Simulation summary

MnCrAl2B2 in C2/m
functional: DFT-r2SCAN
remark: doubtful: it includes the strain energy of another functional's geometry
E_mix (ref. MnAlB and CrAlB, both Cmmm): 1.241 meV/atom